When TaNi5Te2 (I4/mmm) is calculated with r²SCAN+rVV10, the formation energy is -0.27 eV per atom. When MgO12Te3Zn2 (P4/m) is calculated with PBEsol, the bulk modulus is 77 GPa. When K2SbScSe4 (R-3m) is calculated with DD-RSH-CAM with spin-orbit coupling, the calculated excess of the least direct gap over the band gap by DD-RSH-CAM is 0.52 eV. When a (112) slab of Ag5GaIn12Zr30 (I422) is calculated with PBEsol, the work function is 3.83 eV. We ran r²SCAN+D4 on a (001) slab of Po3Zr (P21/m) and found that its surface energy is 0.15 J/m². We ran r2SCAN on Hf9N10 (C2/m) and found that its formation energy is -1.89 eV per atom. When a (001) slab of Lu2PbS4 (Pnma) is calculated with r2SCAN, the adsorption energy of whole H2 in r2SCAN is -0.17 eV. We ran r²SCAN+rVV10 on a (23-50) slab of hexagonal Br3La and found that its surface energy is 0.25 J/m². We ran the study of adsorption in BEEF-vdW (on RPBE's structures) on a (011) slab of GeNi4Si3 (Pm) (slab: large) and found that its spread of the adsorption energy of Cl over BEEF-vdW's ensemble is 0.12 eV, its spread of the adsorption energy of OH over BEEF-vdW's ensemble is 0.15 eV and its spread of the adsorption energy of Cl less that of OH over BEEF-vdW's ensemble is 0.06 eV. We ran HSE06 on F8NbNi (P2/c) and found that its calculated least direct gap is 2.25 eV and its calculated band gap with spin-orbit coupling is 2.23 eV. When Rh2InP2 (I4/mmm) is calculated with r²SCAN+rVV10, the formation energy is -0.45 eV per atom. We ran r²SCAN+U, scaled to measurement on spinel Al2S4Zn and found that its energy of Mn²⁺'s emission from r2SCAN+U is 2.16 eV. When InO4V (Cmcm) is calculated with HSEsol, the calculated band gap is 4.88 eV. When a (100) slab of chalcopyrite N2SiZn is calculated with r2SCAN, the surface energy is 2.76 J/m². We ran r²SCAN+U on α-O5SV and found that its bulk modulus is 51 GPa. We ran r2SCAN on a neutral oxygen-site vacancy in CuErO6Y2 (C2/m) (remark: 4f moments left out) and found that its change of the net moment by a vacancy is 0.00 μB. We ran r2SCAN on Ta7Ru16Al9 (Fm-3m) and found that its mean energy of a set of vacancies is 3.09 eV. When a neutral nitrogen-site vacancy in BeN2Th (Pnma) (in the nitrogen-rich limit) is calculated with r2SCAN, the formation energy is 3.89 eV. We ran r²SCAN+rVV10 on a neutral copper-site vacancy in Al2Cu2SeTe3 (C2) (in the copper-rich limit) and found that its formation energy is 0.18 eV. When a (0001) slab of AlGa3O6 (R-3) is calculated with r2SCAN (remark: on (0001), nearest to Ga and O), the barrier to splitting adsorbed H2 in r2SCAN is 0.77 eV, the barrier to splitting gaseous H2 in r2SCAN is 0.65 eV and the transition-state energy for splitting H2 in r2SCAN is 0.65 eV. When Co24OsPt23 (Cm) is calculated with r2SCAN, the net magnetic moment is 1.19 μB per atom. We ran RPBE on a (110) slab of B4CoIr (Pmm2) (remark: on (110), nearest to B) and found that its barrier to splitting gaseous CO2 in RPBE is 0.73 eV. We ran r2SCAN on a (130) slab of MnSi6V2 (C222) and found that its work function is 4.31 eV. We ran r2SCAN on Al2Co3Y (P6222) and found that its formation energy is -0.32 eV per atom. We ran r²SCAN+rVV10 on KO6Rb3Te2 (P-3) and found that its mean electron effective mass is 1.32 electron masses. When K2NaSrCaY3Mn4O16 (P1) is calculated with r2SCAN, the bulk modulus is 118 GPa. When Cu2Ga5Ni3 (P4/mmm) is calculated with r2SCAN, the bulk modulus is 152 GPa. When a (211) slab of K2O6TaW (Fm-3m) is calculated with r2SCAN, the work function is 3.25 eV. When F2H2HgO (P21) is calculated with r²SCAN+rVV10, the bulk modulus is 44 GPa. When AsGeMn2Ti2 (Pmc21) is calculated with r2SCAN, the net magnetic moment is 0.81 μB per atom. When Ga4InSb5 (R3m) is calculated with derived from HSE06, and from the study of doping limits (r²SCAN+rVV10, against HSE06's band edges), the span between the two doping limits is 1.74 eV. When Pd3Rh5Sn2 (R-3m) is calculated with r2SCAN, the bulk modulus is 204 GPa.